Within PBEsol, a (110)-oriented surface of MnCoCuAl intermetallic in P4mm (8.3 Å film) (remark: not the ground state) is found to have an electronic density of states near the Fermi level (within about 0.2 eV) of 0.601 states/eV per atom, a DOS spin polarization near EF of -6.86 % and a maximum local spin moment of 3.620 μB.

A thin film exposing the (111) face of MgAg3 intermetallic (about 7 Å thick) was studied in LDA, where its electronic density of states near the Fermi level (within about 0.2 eV) equals 0.424 states/eV per atom.

A (11-20)-oriented surface of NiFe intermetallic in P-6m2 (7.5 Å film) was studied in PBE, where its electronic density of states near the Fermi level (within about 0.2 eV) equals 1.103 states/eV per atom, its DOS spin polarization near EF equals -66.07 % and its maximum local spin moment equals 2.949 μB.

A (110)-oriented surface of Ti2PdZn intermetallic in P4mm (9.0 Å film) was studied in PBE, where its electronic density of states near the Fermi level (within about 0.2 eV) equals 0.802 states/eV per atom.

Within revPBE, the (001) surface of FeB-type HfSi in Pnma (10.5 Å film) is found to have an electronic density of states near the Fermi level (within about 0.2 eV) of 0.611 states/eV per atom.

Within PBE, Mg3Sn in P63/mmc is found to have an electronic density of states near the Fermi level (within about 0.2 eV) of 0.456 states/eV per atom.

Within PBEsol, a (010)-oriented surface of VMo3 intermetallic in Cmmm (6.6 Å film) is found to have an electronic density of states near the Fermi level (within about 0.2 eV) of 1.106 states/eV per atom.

Within LDA, a sheet of HfVSe4 in P2/m (1 layer) is found to have an electronic density of states near the Fermi level (within about 0.2 eV) of 0.565 states/eV per atom, a DOS spin polarization near EF of 56.34 % and a maximum local spin moment of 0.933 μB.

A (11-20)-oriented surface of Au6Cu intermetallic in R-3m (7.3 Å film) was studied in PBEsol (remark: doubtful), where its electronic density of states near the Fermi level (within about 0.2 eV) equals 0.319 states/eV per atom.

A (110)-oriented surface of L10 iron platinum in P4/mmm (9.5 Å film) was studied in PBEsol, where its electronic density of states near the Fermi level (within about 0.2 eV) equals 0.906 states/eV per atom and its maximum local spin moment equals 3.098 μB.

Within LDA, a (010)-oriented surface of barium strontium copper oxide BaSrCuO3 in Imm2 (6.0 Å film) is found to have an electronic density of states near the Fermi level (within about 0.2 eV) of 0.321 states/eV per atom.

the ruthenium iridium silicide RuIrSi4 in R-3m was studied in LDA, where its electronic density of states near the Fermi level (within about 0.2 eV) equals 0.544 states/eV per atom.

Within PBEsol, a (010)-oriented surface of YZrPt2 intermetallic in Amm2 (5.3 Å film) is found to have an electronic density of states near the Fermi level (within about 0.2 eV) of 0.756 states/eV per atom.

Within LDA, a (010)-oriented surface of CV2 in Pbcn (8.5 Å film) is found to have an electronic density of states near the Fermi level (within about 0.2 eV) of 0.816 states/eV per atom.

Within PBE, a (010)-oriented surface of α-zirconium monosilicide in Pnma (5.7 Å film) is found to have an electronic density of states near the Fermi level (within about 0.2 eV) of 0.419 states/eV per atom.

A (110)-oriented surface of CoAl6 intermetallic in Immm (11.3 Å film) was studied in r2SCAN, where its electronic density of states near the Fermi level (within about 0.2 eV) equals 0.417 states/eV per atom.

Within r2SCAN, a (110)-oriented surface of PtPdNi2 intermetallic in Pmmm (8.7 Å film) is found to have an electronic density of states near the Fermi level (within about 0.2 eV) of 0.876 states/eV per atom, a DOS spin polarization near EF of -59.88 % and a maximum local spin moment of 1.086 μB.

Within RPBE, C11b Cr2Al is found to have an electronic density of states near the Fermi level (within about 0.2 eV) of 0.850 states/eV per atom and an average vF of 2.754 10⁵ m/s.

Within PBE, the hafnium tungsten nitride HfWN2 in P-6m2 is found to have an electronic density of states near the Fermi level (within about 0.2 eV) of 0.157 states/eV per atom, an average vF of 2.627 10⁵ m/s, a GH of 192.3 GPa, a modulus of elasticity (Hill average) of 473.7 GPa, a single-crystal elastic constant C11 of 560.5 GPa and a single-crystal elastic constant C12 of 175.6 GPa.

A (11-20)-oriented surface of beryllium tin arsenide BeSnAs2 in R3m (5.9 Å film) was studied in LDA (remark: doubtful), where its electronic density of states near the Fermi level (within about 0.2 eV) equals 0.245 states/eV per atom.

HfSTe in P3m1 was studied in PBE+D3(BJ), where its electronic density of states near the Fermi level (within about 0.2 eV) equals 0.224 states/eV per atom and its average vF equals 3.874 10⁵ m/s.

A (10-10)-oriented surface of ZrNiAl intermetallic in P-62m (17.9 Å film) was studied in LDA, where its electronic density of states near the Fermi level (within about 0.2 eV) equals 0.652 states/eV per atom.

A (100)-oriented surface of hafnium titanium nitride HfTiN in Pmn21 (6.2 Å film) was studied in LDA, where its electronic density of states near the Fermi level (within about 0.2 eV) equals 0.949 states/eV per atom.

Within LDA, the (001) surface of InBi in P4/nmm (9.8 Å film) (remark: doubtful) is found to have an electronic density of states near the Fermi level (within about 0.2 eV) of 0.332 states/eV per atom.